When a surface C atom (bonded to 3 H, and to W of the adsorbate; 1.2 Å above the adsorbate-free surface's top heavy atom) beside reacted WF6 (split into CH3F5W (with CH3 from the slab, with no bond to the surface) and F (on Si)) on α-cristobalite SiO$_{2}$(101) slab with 4.9 Si-bound CH$_{3}$ per nm² of surface (coverage 0.61 × 10¹⁴ cm⁻²) is calculated with r2SCAN on r2SCAN+rVV10 geometries (remark: other products may be lower), the initial-state Bader charge of C (no core hole) is -0.34 e and the C Bader charge (core-hole state, incl. hole charge) is -1.21 e.
We ran r2SCAN on r2SCAN+rVV10 geometries on a C atom (bonded to 3 H and N; C-N 1.45 Å) of intact adsorbed HfCp(NMe2)3 on Mo(110), with half a layer of O in threefold hollows (2×1) (coverage 0.89 per nm²) (remark: at best metastable, as a reacted form is lower; the hole is probably overscreened in this small cell) and found that its C Bader charge (core-hole state, incl. hole charge) is -0.76 e and its screening electrons gained by the adsorbate with the core hole (Bader count, which overstates charge transfer) is 0.39.
We ran r2SCAN on r2SCAN+rVV10 geometries on a C atom (in C7H5CoO2; bonded to O and Co, and to Si of the surface) of reacted CoCp(CO)2 (inserted into a surface Si-Si bond) on F/Si(100)-(2×1) (1 ML, one F per dimer atom) (coverage 0.85 × 10¹⁴ cm⁻²) (remark: other products may be lower) and found that its initial-state Bader charge of C (no core hole) is -0.33 e, its C Bader charge (core-hole state, incl. hole charge) is -0.71 e and its screening electrons gained by the adsorbate with the core hole (Bader count, which overstates charge transfer) is 0.36.
We ran r2SCAN on r2SCAN+rVV10 geometries on a C atom (bonded to 3 H and C; one of 3 alike) of intact adsorbed GaEt3 on β-Si$_{3}$N$_{4}$(0001) surface with 6.0 NH$_{2}$ and 6.0 NH groups per nm² (coverage 0.67 × 10¹⁴ cm⁻²) and found that its initial-state Bader charge of C (no core hole) is 0.03 e, its C Bader charge (core-hole state, incl. hole charge) is -1.06 e, its screening electrons gained by the adsorbate with the core hole (Bader count, which overstates charge transfer) is 0.07 and its max–min spread in initial-state C 1s chemical shifts among like atoms is 0.10 eV.
When the carbon–carbon complex (C$_\text{O}$–C$_\text{Al}$) in corundum (Al$_{2}$O$_{3}$) (charge -3, atom: C with 1 C at 1.25 Å and 3 Al at 1.96 to 2.11 Å, part of the defect) is calculated with r2SCAN, the ground-state partial charge on carbon from Bader analysis is -0.74 e.
We ran r2SCAN on r2SCAN+rVV10 geometries on a C atom (bonded to 2 H and 2 C; one of 2 alike) of intact adsorbed Ru(EtCp)2 on pristine Rh(111) (coverage 1.01 × 10¹⁴ cm⁻²) (remark: partly dissociated, with a bond stretched by over 18%) and found that its initial-state Bader charge of C (no core hole) is 0.04 e, its C Bader charge (core-hole state, incl. hole charge) is -1.06 e, its screening electrons gained by the adsorbate with the core hole (Bader count, which overstates charge transfer) is 0.73 and its max–min spread in initial-state C 1s chemical shifts among like atoms is 0.17 eV.
We ran r2SCAN on r2SCAN+rVV10 geometries on a C atom (bonded to 3 H and N; one of 2 alike) of intact adsorbed 1,3-dimethylimidazol-2-ylidene on Ru(0001), with a full layer of H in fcc hollows (coverage 0.99 per nm²) (remark: at best metastable, as a reacted form is lower) and found that its initial-state Bader charge of C (no core hole) is 0.36 e.
When an additional C atom in a-Ti$_{42}$Si$_{8}$N$_{50}$ (in one cell, at the highest saddle of the easiest endless path, with nearby atoms N 1.33, Ti 2.09, Ti 2.15, Ti 2.22 Å away) is calculated with r2SCAN (remark: a learned potential made the glass), the Bader charge on C is -0.15 e, the approximate partial volume of C is 0.5 Å³ and the max. displacement u$_{max}$ of the host atoms (reached by Ti) is 0.47 Å.
When a C atom (in C9H21HfO3; bonded to 3 H and C; one of 6 alike) of the adsorbed product of the step O-H* + Hf(OiPr)4 → O-Hf(OiPr)3* + iPrOH on hydroxylated monoclinic HfO2(-111), with 2.3 terminal OH and 2.3 bridging OH per nm² (coverage 0.76 per nm²) is calculated with r2SCAN on r2SCAN+rVV10 geometries (remark: the product may have lower forms), the initial-state Bader charge of C (no core hole) is -0.02 e, the C Bader charge (core-hole state, incl. hole charge) is -1.09 e, the screening electrons gained by the adsorbate with the core hole (Bader count, which overstates charge transfer) is 0.12 and the max–min spread in initial-state C 1s chemical shifts among like atoms is 0.26 eV.
We ran r2SCAN on r2SCAN+rVV10 geometries on a C atom (in C5H4N; bonded to H, N and C) of reacted pyridine (split into C5H4N (on Ir and O) and H (on Ir)) on Ir(111), with a quarter layer of O in fcc hollows (2×2) (coverage 0.98 per nm²) (remark: other products may be lower) and found that its initial-state Bader charge of C (no core hole) is 0.39 e, its C Bader charge (core-hole state, incl. hole charge) is -0.75 e and its screening electrons gained by the adsorbate with the core hole (Bader count, which overstates charge transfer) is 0.64.
We ran r2SCAN on r2SCAN+rVV10 geometries on a C atom (bonded to 2 H and 2 C) of intact adsorbed (2,4-dimethylpentadienyl)(ethylcyclopentadienyl)ruthenium on pristine RuAl(110) (coverage 1.00 × 10¹⁴ cm⁻²) (remark: partly dissociated, with a bond stretched by over 18%) and found that its initial-state Bader charge of C (no core hole) is 0.06 e, its C Bader charge (core-hole state, incl. hole charge) is -1.08 e and its screening electrons gained by the adsorbate with the core hole (Bader count, which overstates charge transfer) is 0.72.
We ran r2SCAN on r2SCAN+rVV10 geometries on a C atom (bonded to 3 H and C) of intact adsorbed MeCHO on pristine TiN(100) (coverage 0.86 × 10¹⁴ cm⁻²) and found that its initial-state Bader charge of C (no core hole) is 0.01 e.